Compound  Symmetry  System  Functional  Remark  Electron effective mass [electron masses]
rhombohedral MgB$_{2}$GeO$_{6}$  R$\bar{3}$, no. 148  [1$\bar{1}$00], [0001] shear strain component = +3%  GGA-PBEsol  -  1.06
Ge2SnSiO8  Imm2  -  r²SCAN  -  0.28
triclinic C$_{5}$H$_{7}$N$_{11}$O$_{6}$  P$\bar{1}$, no. 2  at p = 1 GPa  r²SCAN+D4  doubtful  4.75
orthorhombic GaOBr  Pmmn, no. 59  -  rev-vdW-DF2  -  0.26